Calculated properties

DFT (LDA) run on M'-YTaO4 (P2/c), (010) surface, 16.3 Å film finished: VBM depth below vacuum = 7.8 eV
DFT-PBE run on zinc germanium nitride (R3m), (11-20) slab, 6.4 Å thick finished: VBM depth below vacuum = 5.6 eV
DFT-PBEsol run on θ-alumina (C2/m), (100) slab, 17.4 Å thick finished: VBM depth below vacuum = 6.9 eV
DFT-PBEsol run on ZrGe2SiO8 (Cmmm), (010) slab, 9.6 Å thick finished: VBM depth below vacuum = 6.9 eV
DFT (LDA) run on SnSiO4 (I-4), (100) surface, 8.0 Å film finished: VBM depth below vacuum = 8.7 eV
r2SCAN+rVV10 run on WSTe (P63mc), free-standing 2D crystal, thickness of 2 layers (remark: doubtful) finished: VBM depth below vacuum = 3.2 eV
DFT (LDA) run on Janus SnSSe (P3m1), sheet, 4 layers (remark: doubtful) finished: VBM depth below vacuum = 5.9 eV
HSE06@PBE run on Cd3STe2 (I-4m2), (100) surface, 4.5 Å film finished: VBM depth below vacuum = 5.8 eV
DFT-PBEsol run on tin disulfide, free-standing 2D crystal finished: VBM depth below vacuum = 6.8 eV
DFT-PBEsol run on wurtzite MgO (P63mc), (11-20) surface, 8.3 Å film finished: VBM depth below vacuum = 5.6 eV; vs measured: MgO (Fm-3m): ionisation energy = 6.7 eV (MIES)
DFT-r2SCAN run on ordered In0.5Ga0.5As0.5Sb0.5 (P3m1), (11-20) slab, 10.7 Å thick finished: VBM depth below vacuum = 5.0 eV
PBE0@PBE run on β-silicon nitride (P63/m), (0001) slab, 4.4 Å thick finished: VBM depth below vacuum = 7.2 eV
DFT-PBEsol run on ordered AlTe0.25Se0.25S0.5, free-standing 2D crystal (remark: doubtful) finished: VBM depth below vacuum = 5.3 eV
r2SCAN+D3(BJ) run on NaCuCl2 (P3m1), (11-20) slab, 4.1 Å thick finished: VBM depth below vacuum = 4.4 eV
HSEsol run on TiSiN2O (Cc), (010) surface, 11.6 Å film finished: VBM depth below vacuum = 6.1 eV
DFT-PBEsol run on InAl2P2As (P3m1), (11-20) slab, 8.0 Å thick finished: VBM depth below vacuum = 5.5 eV